DFT results

* YB$_{12}$(111) surface (Fm$\bar{3}$m), top layer 6 B, then 3 B: r2SCAN WF 6.19 eV [experiment: YB12 (Fm-3m): work function 4.59 eV (298 K)]
* Sc2In4O9 (P-3c1), N on O's site, site 12g at 0.04 0.36 0.92: r²SCAN with HSE06 band edges (remark: further charges may be stable) zero-phonon line for hole capture in charge state -1 2.17 eV, lattice relaxation energy for hole capture by the -1 charge state 0.89 eV, mean phonon energy ħω for hole capture at q = -1 53 meV, lower bound on the Huang–Rhys factor S for hole capture in charge state -1 16.6, classical barrier for nonradiative hole capture in charge state -1 0.46 eV, vertical emission energy for radiative hole capture by the -1 state 1.28 eV
* theta-Al$_2$O$_3$, nearest-neighbor N$_\text{O}$–Si$_\text{Al}$ pair: HSE06 pair binding energy for p-type limit, E$_F$ = E$_v$ (energy cost of separating the pair) -1.49 eV, pair binding energy for E$_F$ = E$_v$ + E$_g$/2 (energy cost of separating the pair) 1.31 eV, pair binding energy for n-type limit, E$_F$ = E$_c$ (energy cost of separating the pair) 0.54 eV, pair binding energy for neutral pair from neutral constituents (energy cost of separating the pair) 4.90 eV
* columbite MgNb$_2$O$_6$, point defect Nb$_\text{i}$: r²SCAN with HSE06 band edges unpaired-electron count n$_{unp}$ at a net charge of -1 0.00
* sinoite (Si$_2$N$_2$O), nearest-neighbor C$_\text{N}$–P$_\text{Si}$ pair: r2SCAN metastable charge-state transition level (1-/0) referenced to the VBM 5.55 eV, metastable charge-state transition level (2-/1-) referenced to the VBM 4.34 eV
* β-Cs$_2$SO$_4$, point defect Cd$_\text{Cs}$, 4c position, (x, y, z) = (0.33, 0.25, 0.91): HSE06 charge-state transition level (1-/1+) referenced to the VBM 3.40 eV, charge-state transition level (1-/1+) under the CBM 3.62 eV
* PtSi$_3$P$_2$ (P1), point defect As$_\text{P}$, Wyck. 1a, frac. coords. 0.44 0.68 0.33, most defect-favoring growth limit: r²SCAN with HSE06 band edges defect formation energy at mid-gap -0.03 eV
* shandite-type Co$_3$Sn$_2$S$_2$, neutral point defect V$_\text{S}$, in the sulfur-rich limit: r2SCAN defect formation energy (no ionic relaxation) 2.88 eV, net moment change 0.1 Bohr magnetons